Computed values

| Crystal | Symmetry | Method | Result |
|---|---|---|---|
| Zr12ZnIn3 | P4/mmm, no. 123 | r2SCAN meta-GGA | avg. Bader vol. (Zr) 20.1 Å^3; avg. Bader vol. (Zn) 23.2 Å^3; avg. Bader vol. (In) 28.4 Å^3 |
| HfNi4As2 | P4_2/mnm, no. 136 | r2SCAN meta-GGA | avg. Bader vol. (Hf) 13.6 Å^3; avg. Bader vol. (Ni) 11.2 Å^3; avg. Bader vol. (As) 16.3 Å^3 |
| Rh2VAl | I4/mmm, no. 139 | r2SCAN meta-GGA | avg. Bader vol. (Rh) 19.4 Å^3; avg. Bader vol. (V) 9.5 Å^3; avg. Bader vol. (Al) 5.9 Å^3 |
| Na3VO3S | R3c, no. 161 | r2SCAN meta-GGA | avg. Bader vol. (Na) 9.0 Å^3; avg. Bader vol. (V) 8.0 Å^3; avg. Bader vol. (O) 18.4 Å^3; avg. Bader vol. (S) 36.8 Å^3 |